| formula | symmetry | method | result | experiment |
|---|---|---|---|---|
| orthorhombic Ag2SO4 | - | r2SCAN meta-GGA | density ρ 5.41 g/cc; E_coh per atom 3.85 eV atom⁻¹ | density 5.45 g/cm³ (orthorhombic, 302.4 K) |
| monoclinic Hf2Ta6C6N3 | No. 12 | r2SCAN meta-GGA | density ρ 13.02 g/cc; E_coh per atom 8.00 eV atom⁻¹; N(E_F) 0.248 per eV per atom | - |
| rhombohedral Hf8Zr8C12F9 | No. 146 | r2SCAN meta-GGA | density ρ 8.56 g/cc; decomposition energy ΔE_d (compound minus competing phases) 38 meV atom⁻¹; E_coh per atom 7.20 eV atom⁻¹; N(E_F) 0.11 per eV per atom | - |
| tetragonal Cd3WN4 | No. 121 | r2SCAN meta-GGA | density ρ 7.85 g/cc; decomposition energy ΔE_d (compound minus competing phases) 76 meV atom⁻¹; E_coh per atom 3.89 eV atom⁻¹ | - |